Calculated properties

With DFT-PBEsol, we obtain for the band of the O-H stretch of weakly hydrogen-bonded OH bonded to Si (the 2nd highest in wavenumber of 3 such; 2 modes per cell) at the reacting site after the step O-H* + HfCp2Cl2 → O-Hf(C5H5)2Cl* + HCl on hydroxylated α-cristobalite SiO2(101) (single silanols, 4.9 OH/nm²) (1.6 nm² supercell) (remark: not checked against measurements; the product may have lower forms; rough, from few k-points) an in-plane infrared intensity I_x + I_y per cell of 750 km/mol.
Calculations on the band of the O-H stretch of hydrogen-bonded OH bonded to two Hf (3 modes per cell) at the reacting site before the step O-H* + TiCl4 → O-TiCl3* + HCl on hydroxylated m-HfO2(-111) surface (OH coverage: 2.3 nm⁻² terminal, 2.3 nm⁻² bridging) (1.3 nm² supercell) with r2SCAN+rVV10 (remark: not checked against measurements) yield an IR intensity per cell with the field normal to the surface of 110 km/mol.
With DFT-PBEsol, we obtain for the band of the B-F stretch of F bonded to B (one mode per cell) at the reacting site before the step F* + BF2* → BF3 (earlier: BF3 dissociates at its bond to F) on pristine Mo(110) (1.1 nm² supercell) (remark: not checked against measurements) an IR intensity per cell with the field normal to the surface of 77 km/mol.
With DFT-PBEsol, we obtain for the band of the O-H stretch of weakly hydrogen-bonded OH bonded to Ga (one mode per cell) at the reacting site before the step O-H* + Si2Cl6 → O-Si(SiCl3)Cl2* + HCl (SiCl3 = trichlorosilyl) on amorphous InGaZnO4 surface carrying 6.9 × 10¹⁴ OH/cm² (1.2 nm² supercell) (remark: not checked against measurements; one small patch, and a learned potential made the glass; rough, from few k-points) an in-plane infrared intensity I_x + I_y per cell of 410 km/mol.
With rev-vdW-DF2, we obtain for the band of the rock of GeH3 bonded to Si (mixed with the rock of GeH3 bonded to Ge; motion of the slab's own bonds; 2 modes per cell) at the reacting site after the step Ge2H6(g) → GeH3* + GeH3* (at the two atoms of one dimer (bare Si and bare Ge)) on otherwise H-covered Si(001)-2×1 (2.4 nm² cell) (remark: not checked against measurements; the product may have lower forms) an IR intensity per cell with the field normal to the surface of 0.8 km/mol.
Calculations on the band of the Hf-N stretch of N bonded to two C and Hf (mixed with the rock of CH3 bonded to N; symmetric N-C stretch of CH3 bonded to N; one mode per cell) at the reacting site after the step Hf(NMe2)4 → Hf(NMe2)3* + NMe2* on bare Ge(100), with buckled dimers (p(2×2)) (1.3 nm² cell) with DFT-PBEsol (remark: not checked against measurements; another conformer than in r2SCAN+rVV10; the product may have lower forms) yield an IR intensity per cell with the field normal to the surface of 0.1 km/mol.
With r2SCAN+rVV10, we obtain for the band of the symmetric C-H stretch of CH3 bonded to O (one mode per cell) at the reacting site before the step OMe* + H* → MeOH (earlier: MeOH dissociates at a bond to H) on pristine Ru(0001) (1.0 nm² supercell) (remark: not checked against measurements) an IR intensity per cell with the field normal to the surface of 23 km/mol.
With rev-vdW-DF2, we obtain for the band of the antisymmetric N-H stretch of hydrogen-bonded NH2 bonded to Hf and Si (one mode per cell) at the reacting site after the step N-H* + HfCl4 → N-HfCl3* + HCl on β-Si3N4(0001) with 6.0 NH2/nm² and 6.0 NH/nm² (1.5 nm² supercell) (remark: not checked against measurements; the product may have lower forms) an IR intensity per cell with the field normal to the surface of 24 km/mol.
Calculations on the band of the rock of CH3 bonded to Al (mixed with the Al-C stretch of CH3 bonded to Al; 2 modes per cell) at the reacting site before the step Cl* + AlMe2* → AlMe2Cl (earlier: AlMe2Cl monomer dissociates at its bond to Cl) on pristine Rh(111) (1.0 nm² supercell) with DFT-PBEsol (remark: not checked against measurements) yield an IR intensity per cell with the field normal to the surface of 1.8 km/mol.
Calculations on the band of the skeletal bend at Hf bonded to three N and O (mixed with the torsion of CH3 bonded to N; skeletal bend at N bonded to two C and Hf; one mode per cell) at the reacting site after the step O-H* + Hf(NMe2)4 → O-Hf(NMe2)3* + HNMe2 on Si0.5Ge0.5(100), with OH on each dimer's Si and H on its Ge, on alternate sides of the row (1.2 nm² supercell) with DFT-PBEsol (remark: not checked against measurements; one random arrangement of the alloy; the product may have lower forms) yield an IR intensity per cell with the field normal to the surface of 3.6 km/mol.
Calculations on the band of the C-C stretch of CH3 bonded to C (2 modes per cell) at the reacting site after the step ZnEt* → Zn* + Et* (earlier: ZnEt2 dissociates at its bond to Et) on bare Ir(111) (1.0 nm² cell) with rev-vdW-DF2 (remark: not checked against measurements; the product may have lower forms) yield an IR intensity per cell with the field normal to the surface of 2.1 km/mol.
With rev-vdW-DF2, we obtain for the band of the Mo-O stretch of O bonded to two Al and Mo (mixed with the Al-O stretch of O bonded to two Al and Mo; one mode per cell) at the reacting site after the step MoCl5 → MoCl4* + Cl* on pristine (0001) facet of alpha-Al2O3 (1.4 nm² supercell) (remark: not checked against measurements; the product may have lower forms) an IR intensity per cell with the field normal to the surface of 83 km/mol.